According to PBEsol on HSE06 geometries, a substitutional Li impurity at the Zn site adjacent to a substitutional N impurity at the O site in indium gallium zinc oxide (InGaZnO4) (#10) (Ga and Zn ordered in rows, charge +1, spin 1/2, on the O site with 2 Ga and 2 Zn at a mean 2.03 Å, about C1 symmetry, nucleus: In with 6 O at 2.09 to 2.28 Å, 3.02 Å from the atom with the most spin) (remark: this charge is never the stable one) has a NQCC of ¹¹⁵In of 120 MHz and a Voronoi spin population of the atom of 0.001 electrons.

At the DFT-HSE06 level, a vacancy of In in bixbyite In2O3 (Ia-3) (charge +2, spin 3/2, on the In site with 6 O at a mean 2.19 Å, about C2 symmetry, nucleus: In with 6 O at 2.12 to 2.47 Å, 4.16 Å from the atom with the most spin, mean of 2 alike) (remark: a lower, rearranged state exists; the state is in doubt; the ground state is unsure) shows a NQCC of ¹¹⁵In of 211 MHz, a quadrupolar asymmetry parameter η_Q of 0.35, a Voronoi spin population of the atom of -0.001 electrons, an integrated s spin density inside the atomic PAW sphere of -0.001 electrons, a p-projected spin magnetization within the atom's PAW sphere of -0.001 electrons and a d contribution to the site's PAW-sphere spin magnetisation of 0.001 electrons.